First-principles data

At the DFT (r2SCAN) level, FeSeS in P213 shows a bulk modulus divided by modulus of rigidity of 1.12, a vl of 6.90 km/s, a vt of 4.41 km/s, a Debye velocity of 4.85 km/s, a Debye temperature of 591 K and a minimum lattice contribution to the thermal conductivity of 1.5 W/m·K. According to r²SCAN+rVV10, BiCu3O2(SeO3)2I in Pmmn has a bulk modulus divided by modulus of rigidity of 2.50, a vl of 4.03 km/s, a vt of 2.06 km/s, a Debye velocity of 2.30 km/s, a Debye temperature of 278 K and a minimum lattice contribution to the thermal conductivity of 0.74 W/m·K. According to r²SCAN+U, inverse spinel nickel gallium oxide in Imma has a bulk modulus divided by modulus of rigidity of 2.93, a vl of 6.84 km/s, a vt of 3.31 km/s, a Debye velocity of 3.72 km/s, a Debye temperature of 508 K and a minimum lattice contribution to the thermal conductivity of 1.6 W/m·K. According to r²SCAN+rVV10, C5H11NO5S in P-1 has a bulk modulus divided by modulus of rigidity of 3.04, a vl of 3.63 km/s, a vt of 1.74 km/s, a Debye velocity of 1.96 km/s, a Debye temperature of 286 K and a minimum lattice contribution to the thermal conductivity of 0.96 W/m·K. At the DFT (r2SCAN) level, barium metaborate (BaB2O4) in Pbcn shows a bulk modulus divided by modulus of rigidity of 2.16, a vl of 5.34 km/s, a vt of 2.85 km/s, a Debye velocity of 3.19 km/s, a Debye temperature of 393 K and a minimum lattice contribution to the thermal conductivity of 1.1 W/m·K. At the DFT (r2SCAN) level, Mn8NbZr3 in Cm (remark: metallic, and in good metals electrons carry most of the heat) shows a bulk modulus divided by modulus of rigidity of 1.02, a vl of 5.22 km/s, a vt of 3.40 km/s, a Debye velocity of 3.73 km/s, a Debye temperature of 439 K and a minimum lattice contribution to the thermal conductivity of 1.0 W/m·K. At the DFT (r2SCAN) level, Hf4GeP in P4/mcc (remark: metallic, and in good metals electrons carry most of the heat) shows a bulk modulus divided by modulus of rigidity of 1.41, a vl of 4.85 km/s, a vt of 2.93 km/s, a Debye velocity of 3.24 km/s, a Debye temperature of 365 K and a minimum lattice contribution to the thermal conductivity of 0.85 W/m·K. At the DFT (r2SCAN) level, InCoTi in P-62m (remark: metallic, and in good metals electrons carry most of the heat) shows a bulk modulus divided by modulus of rigidity of 3.23, a vl of 4.87 km/s, a vt of 2.28 km/s, a Debye velocity of 2.57 km/s, a Debye temperature of 305 K and a minimum lattice contribution to the thermal conductivity of 0.84 W/m·K. At the DFT (r2SCAN) level, Mn5Nb4Hf in P4/mmm (remark: metallic, and in good metals electrons carry most of the heat) shows a bulk modulus divided by modulus of rigidity of 2.15, a vl of 6.11 km/s, a vt of 3.27 km/s, a Debye velocity of 3.65 km/s, a Debye temperature of 447 K and a minimum lattice contribution to the thermal conductivity of 1.2 W/m·K. At the DFT (r2SCAN) level, AlInSr3O6 in R-3c shows a bulk modulus divided by modulus of rigidity of 1.71, a vl of 6.27 km/s, a vt of 3.59 km/s, a Debye velocity of 3.99 km/s, a Debye temperature of 499 K and a minimum lattice contribution to the thermal conductivity of 1.3 W/m·K. At the DFT (r2SCAN) level, thermessaite (K2AlSO4F3) shows a bulk modulus divided by modulus of rigidity of 1.80, a vl of 4.83 km/s, a vt of 2.73 km/s, a Debye velocity of 3.04 km/s, a Debye temperature of 375 K and a minimum lattice contribution to the thermal conductivity of 0.98 W/m·K. According to DFT (r2SCAN), InPr3O in Pm-3m (remark: metallic, and in good metals electrons carry most of the heat) has a bulk modulus divided by modulus of rigidity of 1.71, a vl of 4.34 km/s, a vt of 2.49 km/s, a Debye velocity of 2.76 km/s, a Debye temperature of 280 K and a minimum lattice contribution to the thermal conductivity of 0.60 W/m·K. At the r²SCAN+rVV10 level, C22H24CuN4O4 in P-1 shows a bulk modulus divided by modulus of rigidity of 2.22, a vl of 3.66 km/s, a vt of 1.94 km/s, a Debye velocity of 2.17 km/s, a Debye temperature of 310 K and a minimum lattice contribution to the thermal conductivity of 0.97 W/m·K. At the r²SCAN+rVV10 level, Sr2CaP2 in Ibam shows a bulk modulus divided by modulus of rigidity of 1.97, a vl of 4.78 km/s, a vt of 2.63 km/s, a Debye velocity of 2.93 km/s, a Debye temperature of 282 K and a minimum lattice contribution to the thermal conductivity of 0.58 W/m·K. According to r²SCAN+rVV10, C26H16N6 in P-1 has a bulk modulus divided by modulus of rigidity of 2.83, a vl of 3.61 km/s, a vt of 1.77 km/s, a Debye velocity of 1.98 km/s, a Debye temperature of 270 K and a minimum lattice contribution to the thermal conductivity of 0.83 W/m·K. According to DFT (r2SCAN), CaAuAl4 in Cmcm (remark: metallic, and in good metals electrons carry most of the heat) has a bulk modulus divided by modulus of rigidity of 1.63, a vl of 5.42 km/s, a vt of 3.15 km/s, a Debye velocity of 3.50 km/s, a Debye temperature of 389 K and a minimum lattice contribution to the thermal conductivity of 0.91 W/m·K.